DFT results

formula & system & theory & shortest W-O bond length between adsorbate and surface [angstrom] \\
\hline
WCl5 on Ru(0001) precovered with 0.25 ML O in hcp sites, (2×2) cell & undissociated, 0.99 molecules/nm² & rev-vdW-DF2 & 2.00 \\